Within HSE06 on r2SCAN geometries, an O atom (bonded to 2 In and 1 Ga; 3.16 Å from the defect) at interstitial H (charge -1; as a hydroxyl; nearest metals Zn at 2.6 Å, Zn at 2.7 Å, In at 3.0 Å, Ga at 3.5 Å and In at 3.8 Å) in amorphous InGaZnO$_4$ with a low mass density of 4.75 g cm⁻³ (remark: such values missed their lab check; a learned potential made the glass; the structure isn't a minimum in HSE06; metals trap two of the electrons, and in HSE06 such forms are almost never as stable as charge +1; includes a lasting rearrangement of the glass) is found to have a quadrupole coupling C_Q of ¹⁷O of 5.17 MHz.